r2SCAN-D4//ωB97X-D3(BJ) gives the gas-phase protolysis SiH2(N(CH3)2)(NH2) + NH3 → SiH(N(CH3)2)(NH2)2 + H2 (remark: the same calculation in ωB97M-V missed its lab check on activation energies) an enthalpy of the singlet transition state relative to the separated reactants at 298 K of 115.3 kJ/mol.
HSE predicts that the Zr_Si–O_i complex in alpha-quartz silicon dioxide (space group P3_221) (charge -1, spin 1/2, about C1 symmetry, nucleus: Si with 5 O at 1.66 to 1.79 Å, 1.79 Å from the atom with the most spin) has an atomic spin population (Voronoi partitioning) of -0.013 electrons, a s-orbital spin population in the atom's PAW sphere of -0.005 electrons, an integrated p spin density inside the atomic PAW sphere of -0.007 electrons and an integrated d spin density inside the atomic PAW sphere of -0.001 electrons.
DD-r2SCAN predicts that the point defect Mn_Al in α-aluminium oxide (space group R-3c) (net spin 3 μB at charge +1 and 4 μB at charge 0) has an ε(0/1+) − Ev of 3.22 eV and an Ec − ε(0/1+) of 6.93 eV.
r²SCAN gives the point defect Ar_i in WC (tungsten monocarbide) (space group P-6m2) (another low site, Ar takes a site of C and pushes that atom out, Ar next to 6 W and 8 C, host C displaced off the lattice sites, 0.17 Å from the nearest ideal C site) a ħω_min of the three Ar normal modes (frozen host) of 43 meV, an intermediate ħω of the three localized Ar modes in a rigid host lattice of 43 meV and a highest vibrational mode energy ħω of Ar (host atoms fixed) of 54 meV.
r²SCAN predicts that the (001) surface of NiGe (nickel monogermanide) (space group Pnma) (MnP-type structure, axes b < a < c, 17.4 Å slab, relaxed in the 1×1 cell, cut between atomic planes 1.00 Å apart, with Ge outermost on both sides, for the Ni atom 1.25 Å below the outermost atom) has an outward relaxation relative to the bulk-terminated position of 0.00 Å, a magnitude of the lateral shift from the unrelaxed bulk position of 0.01 Å, a partial charge from Bader analysis of -0.18 e and a d_min(Ni-Ge) of 2.312 Å.
HSE gives As on Ge's site next to interstitial H in rutile GeO2 (space group P42/mnm) (charge +1, spin 1/2, about C1 symmetry, nucleus: As with 6 O at 1.80 to 2.21 Å, part of the defect and with the most spin) (remark: this charge is never the stable one; the isotropic part lacks core polarization; in a test radical the isotropic part was over 25% off the all-electron value) a ⁷⁵As principal hyperfine coupling constant of smallest magnitude of 7548 MHz, a principal HFCC A(⁷⁵As), intermediate in magnitude of 7558 MHz and a ⁷⁵As A-tensor principal value A3 (ordered by increasing magnitude) of 7662 MHz.
r²SCAN predicts that TaN (tantalum mononitride) (space group P-62m) (ε-phase structure, in shear on (01-10) along [2-1-10], other stresses relaxed) has a Ta-N bond length (most elongated bond of this type) under a shear strain of 0% of 2.041 Å, a Ta-N bond length (most elongated bond of this type) under a shear strain of 1.4% of 2.047 Å, a Ta-N bond length (most elongated bond of this type) under a shear strain of 3.5% of 2.056 Å, a Ta-N bond length (most elongated bond of this type) under a shear strain of 7% of 2.073 Å, a Ta-N bond length (most elongated bond of this type) under a shear strain of 10.5% of 2.092 Å and a Ta-N bond length (most elongated bond of this type) under a shear strain of 14% of 2.115 Å.
binary-encounter-Bethe (BEB) theory on G0W0 levels//ωB97X-D3(BJ) predicts that gaseous GaCl2(OMe) (name: dichloro(methoxo)gallium) (remark: not checked against measurements) has an electron-impact total ionization cross section (TICS) at 100 eV of 13.4 Å², an electron-impact total ionization cross section (TICS) at 200 eV of 11.0 Å², an electron-impact total ionization cross section (TICS) at 500 eV of 6.74 Å² and an electron-impact total ionization cross section (TICS) at 1000 eV of 4.20 Å².
binary-encounter-Bethe (BEB) theory on G0W0 levels//ωB97X-D3(BJ) gives gaseous Ga(OH) (name: hydroxogallium) (remark: not checked against measurements) an electron-impact total ionization cross section (TICS) at 10 eV of 0.0616 Å², an electron-impact total ionization cross section (TICS) at 12 eV of 0.389 Å², an electron-impact total ionization cross section (TICS) at 15 eV of 1.13 Å², an electron-impact total ionization cross section (TICS) at 20 eV of 2.24 Å², an electron-impact total ionization cross section (TICS) at 30 eV of 3.70 Å² and an electron-impact total ionization cross section (TICS) at 50 eV of 5.05 Å².
HSE gives Sn_Ga with added F near the a-HfO2/a-InGaZnO4 interface (1.1 Å into the amorphous InGaZnO4 from interface 1) (remark: one site in one model; the glass itself may hold the carrier; the passivant doesn't stay bonded at the defect; includes a wider rearrangement of the stack; involves a charge at which the stack's own anions bond to each other; this method missed its lab check) a +2/0 trap level above the valence band edge of amorphous InGaZnO4 of 1.65 eV.
HISS gives a V_O–S pair near the amorphous Al2O3/β-Ga2O3(-201) heterointerface (1.1 Å into the amorphous Al2O3 from interface 1) (remark: one site in one model; a lower structure may be missing; includes a wider rearrangement of the stack; not checked against measurements) an E_bind of S (isolated-atom reference, positive = stable against loss of the atom), same charge +2 with and without the atom of 2.23 eV.
r2SCAN ΔSCF on r2SCAN+rVV10 geometries predicts that a surface O atom (bonded to H and Hf, and to Si of the adsorbate; 0.1 Å below the adsorbate-free surface's top heavy atom; one of 2 alike) beside intact adsorbed SiBr4 on am-HfO2 with a surface OH concentration of 6.7 per nm² (coverage 0.84 per nm²) (remark: its lab check passed, but had no case like this; one small patch, and a learned potential made the glass; at best metastable, as a reacted form is lower) has an O 1s binding energy (referenced to the vacuum level of the adsorbate-free surface, calibrated to one measured line) of 537.00 eV, an O 1s CLS relative to the substrate component of 2.65 eV, an initial-state contribution to the O 1s core-level shift relative to the substrate peak of 1.47 eV and a final-state relaxation term in BE(O 1s) − BE(substrate O 1s) of 1.18 eV.
r2SCAN+rVV10//rev-vdW-DF2 predicts that the reaction SiHCl3* → SiCl3* + H* on Si-terminated TaSi2(10-12) precovered with 7.9 Si per nm² (1.53 nm² cell) (remark: the same calculation in rev-vdW-DF2 missed its lab check on clean surfaces' barriers) has an Ea from the adsorbed reactant of 0.62 eV, a reverse reaction barrier with respect to separately adsorbed products of 0.89 eV and an ETS − E(gas-phase reactant) of 0.14 eV.
LAK on r2SCAN geometries predicts that an In atom (bonded to 6 O; 3.31 Å from the defect) at interstitial H (charge -1; as H on metal; nearest metals In at 2.0 Å, In at 2.0 Å, Ga at 2.6 Å, Zn at 3.2 Å and In at 3.3 Å) in a-InGaZnO (In:Ga:Zn = 2:3:1) (remark: such values missed their lab check, which had only other elements; a learned potential made the glass; usually not the lowest form at this charge) has a C_Q (e²qQ/h) of ¹¹⁵In of -110 MHz.
r²SCAN predicts that cleavage along the (111) plane of AlSb (aluminium antimonide) (space group F-43m) (cut between atomic planes 2.67 Å apart, with Al outermost on one side and Sb on the other) has a largest local moment μ_max for a cleavage gap opened by 1.9 Å without relaxation of 0.20 μB, a largest local moment μ_max for a cleavage gap opened by 2.6 Å without relaxation of 0.23 μB and a largest local moment μ_max for a cleavage gap opened by 3.6 Å without relaxation of 0.23 μB.
HSE predicts that the point defect Zn_Y in cubic yttrium(III) oxide (charge -2, spin 1/2, on the Y site with 6 O at a mean 2.28 Å, about C1 symmetry, nucleus: O with 1 Zn at 2.01 Å and 3 Y at 2.23 to 2.29 Å, 2.01 Å from the atom with the most spin) (remark: this charge is never the stable one) has a principal component of A(¹⁷O) with the smallest absolute value of -46.8 MHz, an intermediate-magnitude principal value of the ¹⁷O hyperfine tensor of -47.5 MHz, a ¹⁷O A-tensor eigenvalue of largest magnitude of -76.4 MHz and a core correction A1c to the ¹⁷O Fermi-contact hyperfine coupling of 7.31 MHz.